Relaxed structures from a DFT study of Zn on Al's site at the Al core of the 30° Shockley partial in AlAs (F-43m)

They can include metastable forms and reference structures, such as a clean host or a free molecule. Learned potentials proposed many of the starting structures, and made any amorphous part.

The defect in the dipole's cell (Al287As288Zn, charge +1), relaxed in r2SCAN:
576
Lattice="21.4726 -19.6914 0.9582 20.3661 19.6914 -0.876 0 0 16.0645" pbc="T T T"
As 12.511 9.417 -0.371
Al 14.848 10.227 -0.251
Al 28.768 10.235 -0.308
As 17.215 6.143 -0.199
As 24.185 6.132 -0.164
Al 19.539 6.953 -0.166
Al 26.494 6.952 -0.222
As 19.511 9.411 -0.184
As 26.463 9.406 -0.229
Al 21.831 10.225 -0.179
As 14.873 12.692 -0.231
Al 17.206 13.508 -0.157
Al 24.146 13.5 -0.177
As 21.944 2.856 -0.079
Al 17.284 3.688 -0.13
Al 24.252 3.676 -0.103
As 21.832 12.683 -0.148
As 17.269 15.971 -0.073
As 24.168 15.958 -0.103
Al 15.237 0.417 0.046
Al 22.074 0.401 0.049
Al 19.605 16.805 -0.048
As 12.992 -0.46 0.13
As 19.764 -0.414 0.06
As 17.591 -3.686 0.205
Al 19.902 -2.869 0.174
Al 26.914 -2.868 0.244
Al 13.014 -2.923 0.283
As 29.341 -6.956 0.392
As 31.696 -3.6 0.386
Al 10.742 -6.307 0.466
Al 31.668 -6.089 0.483
As 10.777 -3.896 0.471
As 8.4 -7.015 0.596
Al 6.1 -2.9 0.71
Al 34.067 -2.858 0.786
As 6.147 -0.428 0.849
Al 3.908 0.444 0.953
As 34.323 -0.427 1.104
As 41.273 -0.422 1.061
Al 38.974 0.412 1.118
As 4.234 2.887 1.203
Al 6.595 3.686 1.272
Al 34.569 3.785 1.441
As 6.652 6.146 1.376
As 34.599 6.224 1.498
Zn 32.266 0.662 1.554
As 32.28 3.035 1.649
Al 8.998 6.931 1.559
Al 11.343 10.258 1.615
As 11.439 2.819 1.668
As 13.705 6.138 1.715
Al 29.956 7.006 1.666
As 29.939 9.451 1.684
As 9.595 -0.614 1.757
Al 13.762 3.679 1.79
Al 27.706 3.697 1.83
As 27.661 6.152 1.782
Al 23.02 6.95 1.841
Al 16.037 6.954 1.796
As 16.02 9.414 1.769
As 22.99 9.406 1.826
Al 18.348 10.228 1.822
Al 25.303 10.22 1.786
As 25.296 12.676 1.814
As 18.456 2.862 1.901
As 25.415 2.857 1.911
Al 20.773 3.678 1.915
As 20.705 6.134 1.851
As 18.362 12.689 1.852
Al 20.686 13.508 1.87
Al 23.058 16.803 1.932
Al 25.573 0.402 2.035
As 20.738 15.969 1.952
As 16.305 -0.414 2.108
As 23.267 -0.421 2.061
As 30.202 -0.406 2.065
Al 11.785 0.404 2.058
Al 18.608 0.41 2.064
As 18.763 -16.816 2.194
Al 21.08 -15.984 2.161
As 21.144 -13.524 2.243
As 21.083 -3.689 2.189
Al 16.438 -2.87 2.215
Al 23.4 -2.876 2.196
Al 16.542 -12.673 2.298
Al 23.468 -12.706 2.255
As 16.536 -10.222 2.329
As 23.491 -10.245 2.285
Al 18.85 -9.413 2.285
Al 25.819 -9.432 2.331
As 18.825 -6.958 2.271
As 25.813 -6.97 2.305
Al 21.142 -6.145 2.256
As 14.139 -3.705 2.311
As 28.11 -3.69 2.288
Al 30.434 -2.836 2.331
Al 14.18 -6.163 2.352
Al 28.141 -6.152 2.376
Al 9.562 -3.015 2.397
As 30.493 -10.282 2.475
Al 11.893 -9.447 2.463
As 11.879 -7.001 2.497
As 32.834 -6.952 2.522
Al 7.238 -6.205 2.613
Al 35.178 -6.169 2.727
As 7.252 -3.755 2.667
Al 7.498 0.415 2.736
As 35.229 -3.703 2.805
Al 37.582 -2.888 2.897
As 2.84 -0.424 2.971
Al 0.55 0.42 3.025
As 37.774 -0.424 3.101
Al 35.491 0.443 3.109
As 7.818 2.824 3.266
As 35.674 2.892 3.419
Al 33.437 6.999 3.529
Al 10.187 3.59 3.61
Al 31.103 3.799 3.64
As 10.18 6.074 3.596
As 12.511 9.414 3.647
As 31.112 6.233 3.671
Al 12.51 6.937 3.7
Al 28.775 10.249 3.702
As 14.943 2.857 3.838
As 17.21 6.134 3.819
As 24.187 6.137 3.848
Al 26.494 6.964 3.792
As 19.513 9.409 3.832
As 26.468 9.419 3.785
Al 14.845 10.23 3.766
Al 21.834 10.226 3.838
As 14.866 12.698 3.788
Al 24.162 13.509 3.839
As 21.945 2.858 3.933
As 28.853 2.888 3.851
Al 17.275 3.676 3.891
Al 24.248 3.681 3.908
Al 19.536 6.949 3.852
As 21.845 12.688 3.867
Al 17.201 13.509 3.86
As 17.255 15.972 3.944
As 24.216 15.974 3.91
Al 28.99 0.438 3.998
Al 19.588 16.802 3.969
As 19.795 -0.419 4.065
As 26.712 -0.425 4.083
Al 15.083 0.409 4.083
Al 22.093 0.404 4.051
As 22.222 -16.811 4.164
Al 17.622 -15.979 4.215
Al 24.553 -15.983 4.177
As 17.607 -3.695 4.219
As 24.579 -3.695 4.227
Al 19.914 -2.874 4.188
As 12.746 -0.428 4.194
As 17.672 -13.519 4.294
As 24.625 -13.524 4.266
Al 19.989 -12.699 4.259
Al 26.959 -12.712 4.333
As 20.002 -10.239 4.291
Al 15.375 -9.426 4.35
Al 22.324 -9.425 4.29
As 15.353 -6.973 4.343
As 22.307 -6.965 4.273
Al 17.662 -6.151 4.281
Al 24.632 -6.155 4.299
Al 12.956 -2.882 4.303
Al 26.903 -2.879 4.261
As 13.067 -10.253 4.44
As 26.992 -10.247 4.352
As 29.336 -6.959 4.41
As 31.682 -3.618 4.407
Al 29.326 -9.436 4.46
Al 10.687 -6.146 4.489
Al 31.666 -6.11 4.503
As 10.643 -3.656 4.502
As 8.393 -6.991 4.609
Al 6.173 -2.899 4.721
Al 34.044 -2.886 4.806
As 6.434 -0.433 4.816
Al 4.093 0.413 4.94
As 34.306 -0.416 5.125
As 41.2 -0.423 5.08
Al 38.907 0.421 5.136
As 4.266 2.869 5.211
Al 6.614 3.675 5.272
As 6.662 6.139 5.38
Al 34.594 3.767 5.464
As 34.587 6.207 5.526
Al 32.236 0.667 5.615
Al 9.003 6.931 5.569
Al 11.345 10.257 5.633
As 11.396 2.789 5.71
As 32.262 3.046 5.667
As 13.694 6.12 5.735
Al 29.943 7.018 5.687
As 29.935 9.459 5.695
Al 13.74 3.654 5.816
As 27.651 6.159 5.798
Al 16.029 6.944 5.812
As 16.017 9.407 5.782
As 22.989 9.403 5.843
Al 18.347 10.224 5.836
Al 25.302 10.216 5.804
As 25.292 12.67 5.836
As 18.462 2.861 5.915
As 25.399 2.859 5.926
Al 20.777 3.677 5.931
Al 27.686 3.706 5.853
As 20.707 6.133 5.866
Al 23.022 6.947 5.857
As 18.364 12.686 5.863
Al 20.688 13.508 5.881
Al 23.063 16.808 5.932
Al 18.623 0.408 6.048
As 20.743 15.969 5.955
As 16.326 -0.421 6.061
As 23.231 -0.426 6.082
As 30.162 -0.419 6.065
Al 25.523 0.405 6.06
As 18.745 -16.812 6.213
Al 21.068 -15.982 6.18
As 21.075 -3.694 6.212
Al 16.438 -2.876 6.214
Al 23.39 -2.88 6.216
As 21.138 -13.523 6.26
Al 16.535 -12.683 6.318
Al 23.461 -12.7 6.272
As 23.489 -10.241 6.301
Al 18.845 -9.419 6.305
Al 25.818 -9.43 6.35
As 18.819 -6.963 6.293
As 25.813 -6.967 6.323
Al 21.136 -6.151 6.276
As 14.14 -3.713 6.288
As 28.107 -3.683 6.309
Al 11.658 0.39 6.277
As 16.529 -10.23 6.352
Al 11.892 -9.452 6.446
As 11.881 -7.007 6.443
Al 14.184 -6.169 6.351
Al 28.143 -6.152 6.397
Al 30.444 -2.874 6.37
As 30.495 -10.282 6.489
As 32.834 -6.954 6.543
Al 7.233 -6.217 6.642
Al 9.536 -3.011 6.635
Al 35.174 -6.156 6.745
As 7.23 -3.771 6.722
As 35.214 -3.682 6.835
Al 37.574 -2.884 6.917
As 2.863 -0.415 6.912
Al 0.565 0.421 6.987
Al 7.368 0.44 6.958
As 37.728 -0.419 7.128
Al 35.437 0.449 7.241
As 9.54 -0.606 7.258
As 7.78 2.859 7.303
As 35.658 2.897 7.462
Al 10.165 3.608 7.64
As 10.173 6.087 7.615
Al 33.425 7.014 7.556
Al 31.083 3.796 7.714
As 31.104 6.233 7.677
Al 12.507 6.94 7.717
As 12.512 9.416 7.663
Al 28.766 10.235 7.721
As 17.216 6.141 7.833
Al 26.49 6.954 7.818
As 19.512 9.409 7.848
As 26.462 9.407 7.805
Al 14.847 10.231 7.777
As 14.872 12.698 7.795
As 14.966 2.859 7.851
As 28.833 2.889 7.86
Al 17.286 3.686 7.903
Al 24.248 3.677 7.936
As 24.183 6.132 7.869
Al 19.54 6.952 7.867
Al 21.832 10.223 7.854
As 21.833 12.682 7.884
Al 17.207 13.51 7.871
Al 24.147 13.498 7.855
As 24.169 15.957 7.928
Al 28.955 0.445 8.032
As 21.942 2.854 7.954
As 17.27 15.972 7.95
Al 19.605 16.806 7.978
As 19.76 -0.417 8.09
As 26.685 -0.424 8.075
Al 15.239 0.416 8.078
Al 22.068 0.399 8.079
As 22.228 -16.812 8.17
Al 17.611 -15.981 8.24
Al 24.561 -15.985 8.18
As 17.589 -3.689 8.237
As 24.575 -3.698 8.242
Al 19.9 -2.872 8.206
As 12.994 -0.46 8.163
As 17.667 -13.522 8.314
As 24.628 -13.526 8.273
Al 19.985 -12.702 8.277
Al 26.964 -12.722 8.342
As 20.002 -10.243 8.308
Al 22.322 -9.427 8.308
As 22.306 -6.969 8.289
Al 24.629 -6.157 8.317
Al 17.65 -6.147 8.299
Al 13.015 -2.923 8.316
Al 26.895 -2.876 8.284
As 26.993 -10.255 8.366
Al 15.364 -9.42 8.369
As 15.337 -6.964 8.363
As 29.336 -6.961 8.429
As 31.689 -3.617 8.438
As 13.047 -10.226 8.457
Al 29.327 -9.439 8.475
Al 10.742 -6.307 8.497
Al 31.666 -6.106 8.523
As 10.778 -3.896 8.504
As 8.4 -7.015 8.625
Al 6.101 -2.901 8.741
Al 34.044 -2.823 8.847
As 6.149 -0.428 8.879
Al 3.91 0.444 8.981
As 41.258 -0.42 9.074
Al 38.956 0.415 9.129
As 34.18 -0.366 9.199
As 4.236 2.887 9.235
Al 6.596 3.686 9.305
As 6.653 6.146 9.408
Al 34.539 3.762 9.503
As 34.584 6.206 9.541
Al 8.999 6.931 9.592
As 11.44 2.819 9.701
As 32.232 3.025 9.678
As 13.706 6.138 9.747
Al 29.946 7.018 9.707
As 29.936 9.46 9.714
Al 11.345 10.258 9.65
As 9.595 -0.614 9.79
Al 13.763 3.679 9.823
As 27.658 6.149 9.819
Al 16.037 6.954 9.826
As 16.02 9.415 9.797
Al 25.304 10.22 9.822
As 25.296 12.676 9.848
As 18.458 2.861 9.935
Al 27.71 3.691 9.898
As 20.706 6.133 9.885
Al 23.022 6.949 9.878
As 22.99 9.406 9.86
Al 18.349 10.229 9.852
As 18.363 12.69 9.88
Al 20.686 13.509 9.9
As 30.072 -0.435 10.014
As 25.414 2.858 9.95
Al 20.775 3.677 9.952
As 20.738 15.97 9.978
Al 23.058 16.804 9.961
As 16.308 -0.414 10.142
As 23.246 -0.425 10.097
Al 11.786 0.404 10.09
Al 18.612 0.409 10.1
Al 25.544 0.403 10.085
As 18.754 -16.816 10.224
Al 21.074 -15.985 10.191
As 21.076 -3.693 10.223
Al 16.438 -2.871 10.248
Al 23.392 -2.879 10.233
As 21.14 -13.526 10.274
Al 16.528 -12.684 10.336
Al 23.465 -12.708 10.287
As 23.488 -10.248 10.317
Al 18.844 -9.419 10.319
As 18.82 -6.963 10.304
As 25.807 -6.975 10.338
Al 21.137 -6.15 10.289
As 14.139 -3.705 10.343
As 28.091 -3.698 10.326
Al 32.203 0.674 10.349
As 16.529 -10.231 10.363
Al 25.816 -9.436 10.364
Al 14.18 -6.163 10.384
Al 28.134 -6.158 10.413
Al 9.562 -3.015 10.429
Al 30.41 -2.845 10.37
As 30.494 -10.281 10.508
Al 11.892 -9.447 10.498
As 11.879 -7 10.529
As 32.839 -6.953 10.559
Al 7.238 -6.206 10.645
As 7.252 -3.755 10.7
Al 35.182 -6.162 10.753
As 35.239 -3.697 10.83
Al 7.497 0.415 10.768
Al 37.594 -2.885 10.925
As 2.839 -0.423 10.994
Al 0.55 0.422 11.041
As 37.81 -0.428 11.117
Al 35.513 0.386 11.196
As 7.817 2.824 11.299
As 35.664 2.862 11.46
Al 10.187 3.59 11.642
As 10.18 6.073 11.629
Al 33.431 7.004 11.572
Al 31.141 3.83 11.73
As 31.103 6.26 11.703
Al 12.51 6.937 11.733
As 12.512 9.413 11.68
Al 28.775 10.251 11.737
Al 26.498 6.961 11.832
As 26.469 9.417 11.82
Al 14.847 10.228 11.794
As 14.87 12.694 11.811
As 14.943 2.857 11.871
As 28.89 2.861 11.885
Al 17.275 3.676 11.923
As 17.21 6.135 11.85
As 24.19 6.136 11.885
Al 19.536 6.95 11.885
As 19.512 9.41 11.864
Al 21.833 10.228 11.871
As 21.843 12.69 11.899
Al 17.202 13.508 11.89
Al 24.16 13.511 11.871
As 24.213 15.976 11.942
As 21.949 2.858 11.97
Al 24.255 3.679 11.952
As 17.261 15.969 11.973
Al 19.592 16.803 11.998
As 19.798 -0.418 12.104
As 26.696 -0.424 12.117
Al 15.085 0.41 12.116
Al 22.097 0.404 12.097
Al 28.997 0.386 12.066
As 22.222 -16.81 12.191
Al 17.602 -15.987 12.248
Al 24.553 -15.982 12.207
Al 19.914 -2.873 12.223
As 12.747 -0.427 12.227
As 17.669 -13.525 12.326
As 24.626 -13.523 12.297
Al 19.985 -12.703 12.291
As 20 -10.242 12.323
Al 22.321 -9.426 12.322
As 22.305 -6.967 12.305
Al 24.629 -6.157 12.333
Al 17.662 -6.15 12.314
As 17.608 -3.694 12.252
As 24.574 -3.699 12.261
Al 12.956 -2.881 12.336
Al 26.894 -2.874 12.303
Al 26.96 -12.71 12.364
As 26.994 -10.244 12.384
Al 15.376 -9.423 12.384
As 15.354 -6.971 12.376
As 29.344 -6.951 12.442
As 31.705 -3.591 12.432
As 13.069 -10.248 12.473
Al 29.329 -9.429 12.492
Al 10.687 -6.145 12.521
Al 31.672 -6.085 12.531
As 10.643 -3.655 12.534
As 8.392 -6.989 12.642
Al 6.171 -2.899 12.753
Al 34.088 -2.856 12.844
As 6.43 -0.433 12.847
Al 32.291 0.672 12.949
Al 4.088 0.413 12.97
As 41.227 -0.425 13.104
As 34.438 -0.443 13.24
Al 38.941 0.419 13.157
As 4.264 2.87 13.242
Al 6.612 3.675 13.303
As 6.661 6.139 13.412
Al 34.574 3.763 13.498
As 34.597 6.209 13.557
Al 9.002 6.932 13.6
As 11.395 2.789 13.742
As 32.287 3.005 13.705
Al 29.946 7.025 13.725
As 29.935 9.465 13.732
Al 11.344 10.263 13.663
Al 13.739 3.654 13.849
As 13.693 6.12 13.767
As 27.66 6.146 13.832
Al 16.028 6.945 13.843
As 16.016 9.408 13.814
Al 25.302 10.217 13.837
As 18.462 2.862 13.948
Al 27.721 3.685 13.882
As 20.707 6.134 13.899
Al 23.023 6.948 13.89
As 22.989 9.405 13.875
Al 18.345 10.225 13.868
As 18.362 12.687 13.896
As 25.291 12.671 13.868
Al 20.686 13.509 13.914
As 25.42 2.858 13.964
Al 20.777 3.678 13.964
As 20.741 15.971 13.99
Al 23.061 16.809 13.966
As 16.326 -0.42 14.095
As 23.25 -0.422 14.127
As 30.299 -0.355 14.066
Al 18.623 0.41 14.084
Al 25.551 0.403 14.111
As 18.75 -16.811 14.238
Al 21.068 -15.981 14.208
As 21.079 -3.691 14.246
Al 16.439 -2.875 14.247
As 21.141 -13.521 14.29
Al 23.464 -12.698 14.303
As 23.492 -10.238 14.333
Al 18.848 -9.416 14.337
As 18.822 -6.959 14.326
Al 21.139 -6.147 14.309
As 14.141 -3.711 14.32
As 28.128 -3.669 14.334
Al 23.394 -2.877 14.251
Al 11.656 0.39 14.308
Al 16.537 -12.679 14.35
As 16.534 -10.226 14.385
Al 25.821 -9.425 14.381
As 25.82 -6.961 14.354
Al 14.185 -6.167 14.383
Al 28.15 -6.136 14.425
Al 30.455 -2.797 14.373
As 30.495 -10.281 14.521
Al 11.892 -9.448 14.479
As 11.882 -7.003 14.475
As 32.835 -6.948 14.571
Al 7.233 -6.217 14.676
Al 9.534 -3.011 14.667
Al 35.182 -6.173 14.774
As 7.229 -3.771 14.755
As 35.24 -3.715 14.857
Al 37.588 -2.885 14.95
As 2.864 -0.415 14.948
Al 0.566 0.421 15.025
Al 7.365 0.44 14.99
As 37.823 -0.428 15.164
Al 35.546 0.433 15.249
As 9.538 -0.605 15.289
As 7.778 2.859 15.335
As 35.683 2.893 15.482
As 10.172 6.087 15.647
Al 33.43 7.021 15.578
Al 10.164 3.608 15.672
Al 31.134 3.785 15.724
As 31.116 6.228 15.705
Al 12.506 6.941 15.749
As 14.965 2.859 15.883
As 28.874 2.882 15.897
As 26.767 -0.413 16.115
Al 29.075 0.432 16.058
As 22.227 -16.81 16.201
Al 24.56 -15.985 16.212
Al 17.621 -15.978 16.269
As 17.679 -13.517 16.343
As 24.629 -13.525 16.304
Al 19.993 -12.697 16.308
As 20.008 -10.238 16.34
Al 22.328 -9.422 16.339
As 22.314 -6.963 16.321
Al 17.653 -6.144 16.331
Al 24.637 -6.149 16.347
As 24.59 -3.69 16.273
Al 26.965 -12.72 16.374
As 26.995 -10.252 16.398
Al 15.367 -9.415 16.399
As 15.339 -6.96 16.395
As 13.05 -10.219 16.487
Al 29.329 -9.434 16.506
